Computed values

crystal; theory; remark; result
amorphous As50Sn13Te37; r2SCAN with HSE06's shift; a learned potential made the glass; refractive index at 1550 nm 4.673
amorphous Si69Al31 oxynitride with 48% N; r2SCAN with HSE06's shift; a learned potential made the glass; "computed Tauc gap 5.03 eV; refractive index at 633 nm 1.801"
amorphous 44ZnO-30GeO2-20WO3-6SnO2 (mol%); r2SCAN+rVV10; a learned potential made the glass; "density 5.503 g/cm³; Young's modulus 61.6 GPa; mean coordination of the cations 4.56; mean bond length 1.897 Å; formation energy -1.84 eV/atom"
a-Sb46Ge10Se44; DFT (r2SCAN); a learned potential made the glass; static dielectric constant 25.3
a-Si15Se62S23; r2SCAN with HSE06's shift; "a learned potential made the glass; this method failed a lab check: Tauc gap, between like materials"; computed Tauc gap 1.71 eV
a-As60Se40; hybrid DFT (HSE06); a learned potential made the glass; computed gap without tail states 1.91 eV
a-Sb26Ge20Se54; r2SCAN with HSE06's shift; a learned potential made the glass; refractive index at 1550 nm 3.435
amorphous 54.3SiO2-27.2TiO2-8.7La2O3-9.8SrO (mol%); r2SCAN with HSE06's shift; a learned potential made the glass; "computed Tauc gap 4.46 eV; refractive index at 633 nm 1.807"
amorphous 55.7B2O3-33Al2O3-11.3ZnO (mol%); r2SCAN with HSE06's shift; a learned potential made the glass; "computed Tauc gap 6.54 eV; refractive index at 633 nm 1.577"
a-Si0.57Y0.3Mg0.13O0.607N0.742; r2SCAN+rVV10; a learned potential made the glass; "density 3.772 g/cm³; Young's modulus 141 GPa; mean coordination of the cations 4.80; mean bond length 2.023 Å; formation energy -2.19 eV/atom"
amorphous Si90Mg10 oxynitride with 29% N; DFT (r2SCAN); a learned potential made the glass; static dielectric constant 5.88
a-La0.3B0.27Si0.23Al0.2O0.646N0.646; r2SCAN+rVV10; a learned potential made the glass; "density 4.182 g/cm³; Young's modulus 96.3 GPa; mean coordination of the cations 4.62; mean bond length 2.077 Å; formation energy -2.24 eV/atom"
amorphous Si41Ca25B19Al15 oxide; r2SCAN with HSE06's shift; a learned potential made the glass; "computed Tauc gap 6.60 eV; refractive index at 633 nm 1.575"
a-Sb22Ge15S50Te13; r2SCAN with HSE06's shift; a learned potential made the glass; refractive index at 1550 nm 2.811
amorphous Ni50B26Mo24 alloy; DFT (r2SCAN); a learned potential made the glass; "density 8.668 g/cm³; mean coordination 11.8; mean bond length 2.455 Å; formation energy -0.0709 eV/atom"
a-Sb29Ge11Se35Te25; r2SCAN with HSE06's shift; a learned potential made the glass; refractive index at 1550 nm 3.906
amorphous Fe60Co24P16; DFT (r2SCAN); a learned potential made the glass; "density 7.498 g/cm³; mean coordination 12.4; mean bond length 2.551 Å; formation energy -0.0876 eV/atom"
a-Ge20Te32S24Se24; r2SCAN with HSE06's shift; a learned potential made the glass; refractive index at 1550 nm 2.860
a-Ge17Se40Te23S20; r2SCAN with HSE06's shift; a learned potential made the glass; refractive index at 1550 nm 2.767
amorphous 59ZnO-21SiO2-20WO3 (mol%); r2SCAN with HSE06's shift; a learned potential made the glass; "computed Tauc gap 3.98 eV; refractive index at 633 nm 1.869"
amorphous 68.4SiO2-25B2O3-6.6P2O5 (mol%); DFT (r2SCAN); a learned potential made the glass; static dielectric constant 3.66
amorphous 43.9Al2O3-31.7SiO2-24.5GeO2 (mol%); r2SCAN+rVV10; a learned potential made the glass; "density 3.113 g/cm³; Young's modulus 109 GPa; mean coordination of the cations 4.35; mean bond length 1.762 Å; formation energy -2.84 eV/atom"
a-Sb50As12S22Se16; r2SCAN with HSE06's shift; "a learned potential made the glass; this method failed a lab check: Tauc gap, between like materials"; computed Tauc gap 0.635 eV
amorphous 52ZnO-30GeO2-18WO3 (mol%); r2SCAN+rVV10; a learned potential made the glass; "density 5.508 g/cm³; Young's modulus 68.1 GPa; mean coordination of the cations 4.55; mean bond length 1.902 Å; formation energy -1.83 eV/atom"
a-Ge25As10S65; r2SCAN+D3; a learned potential made the glass; formation energy -0.220 eV/atom
a-Hf0.68Al0.17Si0.15O0.766N0.766; r2SCAN+rVV10; a learned potential made the glass; "density 8.105 g/cm³; Young's modulus 158 GPa; mean coordination of the cations 5.31; mean bond length 2.051 Å; formation energy -2.49 eV/atom"
a-Ge47Te43S10; r2SCAN with HSE06's shift; a learned potential made the glass; refractive index at 1550 nm 4.507
a-Ge20Si6Se40Te34; r2SCAN+rVV10; a learned potential made the glass; "density 4.582 g/cm³; Young's modulus 15.4 GPa; mean coordination 2.55; mean bond length 2.491 Å; formation energy -0.115 eV/atom"
a-Sb20Ge18Se62; r2SCAN with HSE06's shift; a learned potential made the glass; refractive index at 1550 nm 2.872
a-Ge5Se66Te29; r2SCAN+rVV10; a learned potential made the glass; "density 4.767 g/cm³; Young's modulus 14.1 GPa; mean coordination 2.19; mean bond length 2.505 Å; formation energy 0.0535 eV/atom"
a-Ge5Se63Te32; r2SCAN+rVV10; a learned potential made the glass; "density 4.806 g/cm³; Young's modulus 14.6 GPa; mean coordination 2.17; mean bond length 2.523 Å; formation energy 0.0597 eV/atom"
a-Ge25Se75; r2SCAN with HSE06's shift; "a learned potential made the glass; this method failed a lab check: Tauc gap, between like materials"; computed Tauc gap 1.70 eV